Simulation summary

formula	space group	system	method	remark	¹⁷O principal hyperfine coupling constant (smallest in magnitude) [MHz]	¹⁷O principal hyperfine coupling constant (middle by magnitude) [MHz]	oxygen-17 hyperfine interaction tensor eigenvalue farthest from zero [MHz]	core-polarisation term of the isotropic ¹⁷O HFCC [MHz]
monoclinic HfO2	P21/c	In on Hf's site, charge +1, spin 1, about C1 symmetry, nucleus: O with 3 Hf at 2.04 to 2.16 Å, 2.65 Å from the atom with the most spin	hybrid DFT (HSE06)	a lower, rearranged state exists	0.24	0.51	-21.6	6.17
sapphire (aluminum(III) oxide)	-	H interstitial defect adjacent to an O interstitial (H_i–O_i), charge 0, spin 1/2, about C1 symmetry, nucleus: O with 2 Al at 1.80 to 1.89 Å and 1 O at 1.86 Å, part of the defect and with the most spin	hybrid DFT (HSE06)	this charge is never the stable one	37.0	37.3	-274	88.0